dolomite-type MgCd(CO3)2 | BSE on r2SCAN | X-ray linear dichroism (XLD) at the carbon K edge 26.50 Mb | BSE core-exciton binding energy of the first C K-edge peak 4.7 eV
C1 I2 Lu2 (R-3m, rhombohedral) | BSE on r2SCAN | X-ray linear dichroism (XLD) at the carbon K edge 2.60 Mb | BSE core-exciton binding energy of the first C K-edge peak -0.5 eV
eitelite Na2Mg(CO3)2 | BSE on r2SCAN | X-ray linear dichroism (XLD) at the carbon K edge 26.50 Mb | BSE core-exciton binding energy of the first C K-edge peak 6.1 eV
Ba2 Br2 C1 N2 (C2/m, monoclinic) | BSE on r2SCAN | X-ray linear dichroism (XLD) at the carbon K edge 19.10 Mb | BSE core-exciton binding energy of the first C K-edge peak 2.9 eV
C4 F6 Hg1 (P-1, triclinic) | BSE on r2SCAN | X-ray linear dichroism (XLD) at the carbon K edge 20.50 Mb | BSE core-exciton binding energy of the first C K-edge peak 4.8 eV
zabuyelite (lithium carbonate) (C2/c, monoclinic) | BSE on r2SCAN | X-ray linear dichroism (XLD) at the carbon K edge 26.90 Mb | BSE core-exciton binding energy of the first C K-edge peak 6.6 eV
Al2(CN2)3 (R-3c) | BSE on r2SCAN | X-ray linear dichroism (XLD) at the carbon K edge 11.70 Mb | BSE core-exciton binding energy of the first C K-edge peak 3.3 eV
Al1 C1 O1 Sc1 (P6_3mc, hexagonal) | BSE on r2SCAN | X-ray linear dichroism (XLD) at the carbon K edge 1.40 Mb | BSE core-exciton binding energy of the first C K-edge peak -0.7 eV